1. amorphous InGaZnO4, O atom (bonded to 2 In, 1 Ga and 1 Zn; to 1 In and 2 Ga without the defect; 2.39 Å from the defect) at an O vacancy with one H 2.3 Å away (charge -1; as H on metal; the missing O was bonded to 1 In and 2 Ga; the metals nearest to the vacant site are Ga at 1.5 Å, Zn at 1.6 Å, Zn at 2.3 Å, Ga at 2.5 Å and Ga at 3.0 Å): HSE06 on r2SCAN geometries (remark: such values missed their lab check; a learned potential made the glass; metals trap two of the electrons, and in HSE06 such forms are almost never as stable as charge +1) electric quadrupole coupling constant C_Q of the O-17 nucleus -3.75 MHz
2. C diffusion along the Σ27 (115)[1-10] symmetric tilt grain boundary in fcc Cu: r2SCAN (remark: this method missed its lab check) Q along [11̄0] (formation + migration) 0.40 eV, Q along [552̄] (formation + migration) 1.50 eV, activation energy in the easiest direction minus the bulk value -0.76 eV, activation energy in the easiest direction minus the bulk value, plus the segregation energy -1.31 eV
3. Ga3AlP4 (P-43m), interstitial B, an ordered alloy: r2SCAN with HSE06 band edges (remark: a lower state may be missing; a charge may not be stable) zero-phonon energy for hole capture at a centre of charge 0 1.50 eV, Franck–Condon shift for hole capture at charge 0 0.11 eV, emission bandwidth at 300 K for hole capture by a center of charge 0 0.18 eV
4. a-InZnO (In:Zn = 1:3), O atom (bonded to 2 In and 2 Zn; 3.37 Å from the defect) at an O vacancy (charge +2; the missing O was bonded to 1 In and 3 Zn; nearest metals Zn at 2.1 Å, Zn at 2.1 Å, In at 2.5 Å, Zn at 2.8 Å and In at 3.3 Å): HSE06 on r2SCAN geometries (remark: such values missed their lab check; a learned potential made the glass) electric quadrupole coupling constant C_Q of the O-17 nucleus 3.92 MHz
5. ordered Mg₀.₅Zn₀.₅O (Pmc2₁), Li on the Mg site, chemically ordered alloy: DD-RSH-CAM (remark: this method missed its lab check on levels) PL band width W(300 K) for electron capture by the 0 state 0.71 eV
6. amorphous Si₃₆O₇₅H₆ cell representing SiO₂ with one OH per six silicon atoms, reaction Si-OH + H2S → Si-SH + H2O of one molecule with one Si-OH bond, at a 1.61 Å scissile bond chosen as representative, where the attacked silicon has 4 O ligands and the leaving oxygen binds 1 H and 1 Si at 120° to the bond: r2SCAN+rVV10 (remark: barely checked against measurements; the glass is a bond-switching model; probably about 0.2 eV too low, to judge by coupled cluster on molecules) ΔE‡ (relative to the separated gas molecule and glass) 1.53 eV, activation energy Ea from the lowest-energy pre-reaction state at the bond 2.03 eV
7. borosilicate glass with four B to 15 Si (modelled as Si30B8O72), reaction Si-O + H2 → Si-H + H-O of one molecule with one Si-O bond, at one 1.63 Å bond picked as typical, with the attacked Si bonded to 4 O, and the leaving O to 2 Si at an angle of 124° to the bond, in the product: r2SCAN+rVV10 (remark: the glass is a bond-switching model) net Bader charge of the silicon atom under attack 3.12 e, q_Bader(leaving O) -1.46 e, net atomic charge of the molecule's attacking H from Bader analysis -0.66 e, partial charge (Bader) on the transferred H 0.65 e
8. the reaction Ru(C2H5)Cp(CO)2* → RuCp(CO)2* + C2H5* on Ru(0001) precovered with 10.1 O per nm², 1.59 nm² cell: harmonic transition-state theory on optB88-vdW//rev-vdW-DF2 (remark: the same calculation in rev-vdW-DF2 missed its lab check on clean surfaces' barriers; may be too fast, as any rise to the separated fragments isn't counted) log10(kf/s⁻¹) at 200 °C 6.9